Relaxed structures from a DFT study of the aqueous oxidation of the Si-Si bond of SiH3-SiH3 (a cluster model of silicon) by H2O2; 6 further explicit waters

They can include metastable forms and fragments. Learned potentials proposed many of the starting structures.

The reactants' complex (20 H, 8 O and 2 Si atoms, singlet), relaxed in B3LYP-D4 in a continuum of water:
30
pbc="F F F"
Si -2.488 -0.576 2.707
Si -1.709 -2.646 1.921
O 0.277 2.779 -0.698
O -0.55 1.987 0.181
O 2.707 1.719 -0.271
O 2.338 0.02 -2.43
O -1.286 -0.174 -1.29
O 0.943 -1.526 -0.557
O 0.064 1.364 -3.187
O 1.193 0.264 1.595
H -2.092 0.529 1.8
H -1.936 -0.301 4.061
H -3.972 -0.597 2.803
H -0.231 -2.731 2.024
H -2.3 -3.742 2.735
H -2.105 -2.85 0.503
H 1.2 2.427 -0.518
H 1.526 -1.095 -1.22
H 2.726 1.102 -1.038
H 2.452 1.159 0.49
H 1.571 0.487 -2.85
H 2.942 -0.223 -3.148
H -0.553 -0.788 -1.016
H -0.875 1.243 -0.4
H -2.117 -0.626 -1.082
H 1.093 -1.021 0.271
H 0.15 2.039 -2.481
H -0.558 0.727 -2.776
H 1.096 0.152 2.553
H 0.496 0.897 1.318

The products' complex (20 H, 8 O and 2 Si atoms, singlet), relaxed in B3LYP-D4 in a continuum of water:
30
pbc="F F F"
Si -0.141 -1.851 -2.962
Si -2.377 0.142 -2.109
O -0.278 1.989 0.307
O -1.259 -1.078 -2.009
O 1.622 -1.494 1.013
O -1.07 -2.08 0.701
O 1.778 2.66 2.024
O -1.404 0.31 2.101
O 1.174 0.187 3.217
O 1.631 0.43 -0.906
H 0.787 -2.574 -2.068
H 0.586 -0.861 -3.79
H -0.843 -2.812 -3.846
H -2.934 0.344 -0.756
H -1.725 1.38 -2.597
H -3.454 -0.252 -3.05
H -0.905 2.587 -0.124
H -0.808 1.408 0.918
H 2.345 -2.127 0.888
H 1.712 -0.828 0.282
H -0.095 -2.002 0.816
H -1.217 -1.809 -0.225
H 1.027 2.579 1.391
H 1.56 3.423 2.58
H 1.46 1.066 2.877
H -1.409 -0.55 1.618
H -0.57 0.272 2.626
H 1.441 -0.444 2.513
H 2.439 0.963 -0.878
H 0.925 1.023 -0.554

An intermediate (20 H, 8 O and 2 Si atoms, singlet), relaxed in B3LYP-D4 in a continuum of water:
30
pbc="F F F"
Si -0.996 -2.094 -2.245
Si -2.131 -0.031 -2.242
O -1.42 1.583 0.173
O -1.066 0.293 -0.402
O 2.552 -1.14 1.017
O 2.501 2.552 0.688
O 0.35 1.946 2.269
O -1.42 -1.308 1.646
O 0.738 -0.515 2.744
O 1.521 0.517 -0.85
H -0.174 -2.193 -3.486
H -1.994 -3.201 -2.307
H -0.093 -2.38 -1.097
H -1.418 1.198 -2.685
H -2.883 -0.321 -3.553
H -3.322 0.176 -1.371
H -2.36 1.472 0.407
H -1.324 -0.744 0.811
H 2.491 -2.068 0.742
H 2.233 -0.609 0.239
H 2.436 3.41 0.242
H 2.203 1.887 0.02
H -0.348 1.868 1.575
H 1.147 2.26 1.77
H 0.621 0.513 2.602
H -1.397 -2.23 1.348
H -0.132 -0.919 2.359
H 1.482 -0.803 2.101
H 0.524 0.448 -0.715
H 1.677 0.431 -1.802

An intermediate (20 H, 8 O and 2 Si atoms, singlet), relaxed in B3LYP-D4 in a continuum of water:
30
pbc="F F F"
Si -2.043 1.801 -1.479
Si -3.245 0.398 -0.006
O 0.755 1.042 -1.68
O -0.461 0.636 -0.985
O 2.993 1.134 1.817
O 0.226 -1.733 2.36
O -0.615 -1.954 -1.484
O 0.179 0.849 1.657
O 1.292 -2.452 0.139
O 2.735 -0.442 -0.457
H -3.324 2.61 -1.809
H -1.257 2.955 -0.952
H -1.754 1.396 -2.889
H -4.318 -0.299 -0.775
H -3.941 1.255 0.999
H -2.51 -0.65 0.755
H 3.387 0.754 2.618
H 0.578 0.791 -2.606
H 2.918 0.086 0.354
H 3.432 1.992 1.701
H -0.68 -2.065 2.458
H 0.136 -0.756 2.16
H -0.397 -2.099 -2.417
H -0.606 -0.957 -1.351
H -0.025 0.799 0.687
H 1.137 1.049 1.712
H 0.531 -2.347 -0.55
H 0.864 -2.232 1.05
H 2.076 0.098 -0.957
H 1.934 -1.661 -0.069
